Calculated properties

tetragonal Sc2Rh5AlB2 [P4/mbm], holes by r²SCAN + spin-orbit coupling (remark: The undoped crystal's own electrons and holes change the coefficient by 10 μV/K or more up to 10²¹ per cm³ at 300 K, up to 10²¹ at 600 K and up to 10²¹ at 900 K, and the second set's often at heavier doping and lower temperature too. Those values hang on the overlap, and on giving electrons and holes the same relaxation time. r2SCAN can close a real gap. HSE06 gives these bands no gap) -> highest power factor over relaxation time (300 K) 8.5 ×10¹⁰ W/(m K² s), highest power factor over relaxation time (600 K) 15 ×10¹⁰ W/(m K² s), highest power factor over relaxation time (900 K) 14 ×10¹⁰ W/(m K² s)
RuPS [P21/c], holes by r²SCAN + spin-orbit coupling (remark: The undoped crystal's own electrons and holes change the coefficient by 10 μV/K or more up to 10¹⁸ per cm³ at 600 K and up to 10¹⁹ at 900 K, and the second set's often at heavier doping and lower temperature too. Those values hang on the gap, and on giving electrons and holes the same relaxation time. r2SCAN usually makes a gap too narrow. HSE06 gives these bands a gap of 1.23 eV) -> highest power factor over relaxation time (with a coefficient of at least 100 microvolt per K, 300 K) 9.1 ×10¹⁰ W/(m K² s)
orthorhombic Sc2TeS2 [Immm], holes by r²SCAN + spin-orbit coupling (remark: The undoped crystal's own electrons and holes change the coefficient by 10 μV/K or more up to 10¹⁸ per cm³ at 900 K, and the second set's often at heavier doping and lower temperature too. Those values hang on the gap, and on giving electrons and holes the same relaxation time. r2SCAN usually makes a gap too narrow. HSE06 gives these bands a gap of 1.43 eV) -> highest power factor over relaxation time (with a coefficient of at least 100 microvolt per K, 300 K) 3.2 ×10¹⁰ W/(m K² s), highest power factor over relaxation time (with a coefficient of at least 100 microvolt per K, 600 K) 16 ×10¹⁰ W/(m K² s)
triclinic ZnTaO3F [P-1], electrons by HSE06 + spin-orbit coupling -> highest power factor over relaxation time (300 K) 10 ×10¹⁰ W/(m K² s), highest power factor over relaxation time (600 K) 20 ×10¹⁰ W/(m K² s), highest power factor over relaxation time (900 K) 27 ×10¹⁰ W/(m K² s)